With RPBE//rev-vdW-DF2, we obtain for the NiSi(010) surface step CHCHCHCHCCHCH(ad) → CHCHCCHCHCHC(ad) + H(ad) (Ni/Si-terminated, cell edges b < a < c) an activation barrier relative to the adsorbed reactant of 1.03 eV.
Calculations on RhCl(CO)2* → RhCl(CO)* + CO* on Rh(211) precovered with 5.6 Cl atoms/nm² (A = 1.07 nm²) with optB88-vdW//rev-vdW-DF2 (remark: the same calculation in rev-vdW-DF2 missed its lab check on clean surfaces' barriers; the layer rearranges into a higher form than its reference, and a lower one may exist) yield an activation barrier relative to the adsorbed reactant of 0.45 eV and a transition-state energy relative to that on the clean surface, both referenced to the gas phase of 1.66 eV.
With optB88-vdW//rev-vdW-DF2, we obtain for the reaction SiHC(CH3)(NCH3)2* → Me-amd* + SiH* on Co(0001) (Me-amd: N,N'-dimethylacetamidinate) (remark: the same calculation in rev-vdW-DF2 missed its lab check; the saddle has no imaginary mode on a rigid slab) an activation barrier relative to the adsorbed reactant of 0.09 eV.
With RPBE//rev-vdW-DF2, we obtain for the reaction Al(N(CH3)2)(CH3)* → Al(CH3)* + N(CH3)2* on Al-terminated D023-ZrAl3(110) an activation barrier relative to the adsorbed reactant of 0.59 eV.